r²SCAN predicts that an O atom (bonded to 1 In, 1 Ga and 1 Zn at 1.82 to 2.16 Å) in amorphous InGaZnO4 (cooled at 3 K/ps) (defect-free, quenched sample 3) (remark: such values missed their lab check; a learned potential made the glass) has a ¹⁷O QCC (C_Q) of -4.99 MHz and an asymmetry η_Q of the quadrupole coupling tensor of 0.77.